Computed values

We ran r²SCAN on a complex of the oxygen self-interstitial and substitutional chlorine on the oxygen site in monoclinic zirconium dioxide (charge +1, on the O site with 3 Zr at 2.05 to 2.16 Å) (remark: such values missed their lab check, which had only other elements) and found that its initial-state Zr 3d core-level binding energy shift relative to the pristine crystal for an atom 2.0 Å from the defect center is 0.49 eV, its initial-state Zr 3d core-level binding energy shift relative to the pristine crystal for an atom 2.3 Å from the defect center is 0.31 eV, its initial-state Zr 3d core-level binding energy shift relative to the pristine crystal for an atom 2.7 Å from the defect center is 0.30 eV and its initial-state Zr 3d core-level binding energy shift relative to the pristine crystal for an atom 3.3 Å from the defect center is 0.44 eV.
We ran ωB97X-D3(BJ) on gaseous Cp (name: cyclopentadienyl radical) and found that its lowest net Hirshfeld charge on any CH fragment is -0.05 e, its most positive stockholder (Hirshfeld) charge on a single CH moiety is 0.06 e, its lowest integrated Hirshfeld spin density on a single CH group is -0.01 and its max Hirshfeld ρ_spin on one CH group is 0.45.
We ran r²SCAN+rVV10 on acetone adsorbed on bare Co(0001) (coverage 1.19 per nm², intact) (remark: this method missed its lab check) and found that its adsorption energy, defined as E(adsorbate/surface) − E(surface) − E(free adsorbate) is -1.19 eV.
When Si at the Σ7 (21-30)[0001] symmetric tilt grain boundary in hcp Ru (one solute atom per 0.61 nm²) is calculated with r²SCAN (remark: not checked against measurements; the host has moments that may be an artifact), the E(solute at its as-cleaved free-surface site) − E(solute on a substitutional site in bulk Ru) is -1.61 eV.
We ran harmonic transition-state theory on RPBE//rev-vdW-DF2 on the formation of surface-bound Hf(N(CH₃)₂) and N(CH₃)₂ fragments from adsorbed Hf(N(CH₃)₂)2 on the (100) face of HfN terminated by hafnium and nitrogen (remark: the program warned about an electronic state) and found that its base-10 logarithm of the forward reaction rate constant in s⁻¹ at 200 °C is -2.8, its base-10 logarithm of the forward reaction rate constant in s⁻¹ at 300 °C is -0.1, its base-10 logarithm of the forward reaction rate constant in s⁻¹ at 400 °C is 1.9 and its log10 of the reverse reaction rate per site in s⁻¹ at unit coverages and 300 °C is 6.5.
We ran HSE06 ΔSCF on r²SCAN+rVV10 geometries on a C atom (in C12H33N4Ti; bonded to 3 H and C; one of 4 alike) of reacted Ti(NEtMe)4 (turned into C12H33N4Ti (with H from the slab, on O)) on hydroxylated α-cristobalite SiO₂(101) (single silanols, 4.9 OH/nm²) (coverage 0.61 per nm²) (remark: not checked against measurements; other products may be lower) and found that its core-level C 1s binding-energy shift (relative to C bonded to 3 H and C in gaseous Ti(NEtMe)4) is 0.12 eV.
We ran CCSD(T)//ωB97X-D3(BJ) on e + GaF₃(CO) → CO + GaF₃+ + 2e (dissociative ionization, gas phase) (remark: not checked against measurements) and found that its thermochemical threshold Eth(0 K) is 14.69 eV.
We ran one-shot HSE06 on r²SCAN+rVV10 orbitals and geometries on a free-standing (010) film of 8 cation layers cut from polar orthorhombic (Pca21) HfO2 (polar axis c, with 2 H2O taken up on each face per 26 Å² cell) (remark: this method missed its lab check; sensitive to the arrangement of H; the k-mesh can miss a band edge) and found that its depth of the bulk valence band maximum below the average of the two surface vacuum levels is 8.02 eV.
We ran ωB97X-D3(BJ) on gaseous YCp (name: (cyclopentadienyl)yttrium) (remark: a ground state's spin is unsure) and found that its Y partial atomic charge (Hirshfeld) is 0.20 e and its total Hirshfeld charge of the cyclopentadienyl group is -0.20 e.
We ran LAK on r²SCAN geometries on an O atom (bonded to 2 Ga and 1 Zn; 3.08 Å from the defect) at an O vacancy holding one H (charge +1; as H on metal; the missing O was bonded to 1 Ga and 3 Zn; nearest metals Ga at 1.7 Å, Zn at 2.1 Å, Zn at 2.4 Å, Zn at 2.8 Å and Zn at 3.3 Å) in a-InGaZnO (In:Ga:Zn = 1:3:6) (remark: such values missed their lab check; a learned potential made the glass) and found that its C_Q (e²qQ/h) of ¹⁷O is 5.05 MHz.
We ran rev-vdW-DF2 on CH₃CH₂CH₂CH₃ adsorbed on TiN(100) exposing both N and Ti atoms (remark: this method missed its lab check on binding energies) and found that its harmonic free energy of adsorption at 10 Pa and 200 °C is 0.71 eV, its harmonic free energy of adsorption at 10 Pa and 300 °C is 0.93 eV and its harmonic free energy of adsorption at 10 Pa and 400 °C is 1.15 eV.
We ran HSE06 ΔSCF on r²SCAN+rVV10 geometries on a C atom (bonded to H, C and N; the higher in binding energy of 2 such) of gaseous imidazole (isolated molecule) and found that its C 1s core-electron binding energy (CEBE) relative to vacuum after calibration to a single measured line is 291.32 eV and its C 1s binding energy shift relative to C bonded to 4 H in gas-phase CH₄ is 0.48 eV.
When the intermediate in the aqueous cleavage of the Ge-N bond of Ge(OH)3-NHGeH3 (a cluster model of germanium oxynitride) by H3PO4 (3 further explicit waters, etchant at 1 mol/L, associative path; at this point: adduct) is calculated with ωB97M-V/SMD//B3LYP-D4, the Ge-N WBO (bond to leaving group) is 0.50, the partial charge on the central Ge from IAO population analysis is 1.69 e and the IAO charge q(N) of the leaving atom is -0.86 e.
When an O atom (bonded to 1 In, 1 Ga and 1 Zn; 3.54 Å from the defect) at interstitial H (charge -1; as H on metal; nearest metals In at 1.7 Å, Zn at 2.7 Å, In at 2.7 Å, Zn at 3.9 Å and Ga at 3.9 Å) in InGaZnO₄ (amorphous, low density, 5.53 g/cm³) is calculated with r²SCAN (remark: not checked against measurements; a learned potential made the glass; usually not the lowest form at this charge; includes a lasting rearrangement of the glass; without the cell's charged background, about 0.2 eV higher per unit of positive charge; with the core hole its sign may differ), the O 1s XPS binding energy shift (initial-state approximation) referenced to the mean of all O sites in the defect-free film is 0.02 eV and the initial-state O 1s core-level binding energy shift relative to the same atom in the defect-free structure is 0.42 eV.
When the cobalt–palladium neutral-atom pair in isolation (lowest electronic state found, relative to the separate atoms) is calculated with scalar-relativistic PBE0 (remark: not checked against measurements), the two-body interaction energy at 0.7 Å separation is 559.2 eV, the two-body interaction energy at 0.8 Å separation is 321.8 eV, the two-body interaction energy at 0.9 Å separation is 193.5 eV, the two-body interaction energy at 1 Å separation is 119.4 eV, the two-body interaction energy at 1.1 Å separation is 74.31 eV and the two-body interaction energy at 1.2 Å separation is 46.08 eV.
When the gas-phase dissociative ionization e⁻ + SbH2(OMe) → SbH(OMe)⁺ + H + 2 e⁻ is calculated with PBE0-D3(BJ)//ωB97X-D3(BJ) (remark: not checked against measurements), the thermochemical threshold Eth(0 K) is 10.39 eV.